Simulation summary

We ran DFT (PBEsol) on rhombohedral ScBi2GaO6 (space group R3) (-1% uniaxial deformation along [0001]) and found that its energy relative to the unstrained cell is 0.666 meV/atom and its uniaxial stress, positive in tension is -1.346 GPa.

We ran DFT (LDA) on orthorhombic indium(I) bromide (InBr) (space group Cmcm) (+2% [100] uniaxial strain, lateral dimensions fixed) and found that its energy relative to the unstrained cell is 0.796 meV/atom and its uniaxial stress, positive in tension is 0.731 GPa.

We ran rigid-ion Morse (force field) on monoclinic SnGe2SiO8 (space group Pm) (-4.5% uniaxial deformation along [010]) and found that its energy relative to the unstrained cell is 25.25 meV/atom and its uniaxial stress, positive in tension is -19.11 GPa.

When orthorhombic Ni3Cu3Sn2 (space group Pmm2) (-1% (001) biaxial strain) is calculated with MACE-MPA-0 (machine-learned potential), the energy relative to the unstrained cell is 1.650 meV/atom and the mean in-plane stress, positive in tension is -1.962 GPa.

We ran MACE-MPA-0 (machine-learned potential) on orthorhombic Mg3FeF8 (space group Cmmm) (+5.4% [010]/[100] shear strain) and found that its energy relative to the unstrained cell is 2.509 meV/atom and its shear stress is 1.258 GPa.

When rhombohedral ordered Cd0.5Zn0.5O (space group R3m) (+3% (10-10) biaxial strain) is calculated with DFT (PBE), the energy relative to the unstrained cell is 11.36 meV/atom and the mean in-plane stress, positive in tension is 4.191 GPa.

We ran DFT (LDA) on monoclinic NbW2Mo3 (space group C2/m) ((001) in-plane biaxial strain of +1.6%, no out-of-plane cell relaxation) (remark: doubtful) and found that its energy relative to the unstrained cell is 14.73 meV/atom.

We ran DFT (LDA) on trigonal tellurium (-1.5% uniaxial deformation along [11-20]) and found that its energy relative to the unstrained cell is 0.804 meV/atom and its uniaxial stress, positive in tension is -0.548 GPa.

When rock salt niobium carbide (+0.8% (001) biaxial strain) is calculated with MEAM (force field), the energy relative to the unstrained cell is 2.677 meV/atom and the mean in-plane stress, positive in tension is 4.446 GPa.

We ran PW91 on CuAu-ordered Ga2SbAs (space group P-4m2) (+2.25% biaxial strain in the (100) plane) and found that its energy relative to the unstrained cell is 9.482 meV/atom and its mean in-plane stress, positive in tension is 2.377 GPa.

When trigonal Ga5Al5C6N2 (space group P3m1) (+3.6% [11-20]/[1-100] shear strain) is calculated with PET-OMat-S (machine-learned potential), the energy relative to the unstrained cell is 4.826 meV/atom and the shear stress is 3.575 GPa.

When In2PAs (space group P-4m2) (+2% biaxial strain in the (100) plane) is calculated with DFT (LDA), the energy relative to the unstrained cell is 7.559 meV/atom and the mean in-plane stress, positive in tension is 2.340 GPa.

We ran PET-OMAD-S (machine-learned potential) on hcp cadmium (-4.5% (0001) biaxial strain) and found that its energy relative to the unstrained cell is 36.44 meV/atom and its mean in-plane stress, positive in tension is -7.468 GPa.

When tetragonal Sr2HfSnO6 (space group P4/m) ((001) in-plane biaxial strain of +2%, no out-of-plane cell relaxation) is calculated with DFT (PBEsol), the energy relative to the unstrained cell is 10.94 meV/atom and the mean in-plane stress, positive in tension is 6.507 GPa.

When HfTiS4 (space group P-3m1) (+2% biaxial strain in the (0001) plane) is calculated with MACE-MPA-0+D3(BJ) (machine-learned potential), the energy relative to the unstrained cell is 8.564 meV/atom and the mean in-plane stress, positive in tension is 3.242 GPa.

When monoclinic Cd3Zn2S3Se2 (space group Cm) (+2.25% [001]/[010] shear strain) is calculated with Stillinger-Weber (force field), the energy relative to the unstrained cell is 1.137 meV/atom and the shear stress is 0.677 GPa.

When VCoSi (space group Pnma) (-2% biaxial strain in the (100) plane) is calculated with CHGNet 0.3.0 (machine-learned potential), the energy relative to the unstrained cell is 3.112 meV/atom and the mean in-plane stress, positive in tension is -2.631 GPa.

When orthorhombic TaNb2CN2 (space group Imm2) (+1.5% (001) biaxial strain) is calculated with MACE-MPA-0 (machine-learned potential), the energy relative to the unstrained cell is 6.190 meV/atom and the mean in-plane stress, positive in tension is 5.704 GPa.

When Ti5Mo2C3N4 (space group Imm2) (+1.5% biaxial strain in the (100) plane) is calculated with PET-OMAD-S (machine-learned potential), the energy relative to the unstrained cell is 7.210 meV/atom and the mean in-plane stress, positive in tension is 7.793 GPa.

When tetragonal lead titanate (space group P4mm) (-1.2% (100) biaxial strain) is calculated with DFT (PBE), the energy relative to the unstrained cell is 1.719 meV/atom and the mean in-plane stress, positive in tension is -1.408 GPa.

We ran PET-OMAD-S (machine-learned potential) on tetragonal Sr3Ru2O5Br2 (space group I4/mmm) (-1.5% (001) biaxial strain) and found that its energy relative to the unstrained cell is 1.834 meV/atom and its mean in-plane stress, positive in tension is -1.212 GPa.

When double perovskite cesium sodium indium chloride (-0.8% (001) biaxial strain) is calculated with PET-OMAD-S+D3(BJ) (machine-learned potential), the energy relative to the unstrained cell is 0.654 meV/atom and the mean in-plane stress, positive in tension is -0.493 GPa.

When tetragonal Ti2PdZn (space group P4/mmm) ((001) in-plane biaxial strain of -3%, no out-of-plane cell relaxation) is calculated with PET-OMAD-S (machine-learned potential) (remark: doubtful: it relaxed to a cell whose proportions differ from the given one's by over 8%), the energy relative to the unstrained cell is 26.10 meV/atom and the mean in-plane stress, positive in tension is -9.952 GPa.

We ran PET-OMat-S (machine-learned potential) on orthorhombic LaYRu6Si4 (space group Pmmm) (-1% (010) biaxial strain) and found that its energy relative to the unstrained cell is 2.698 meV/atom and its mean in-plane stress, positive in tension is -2.794 GPa.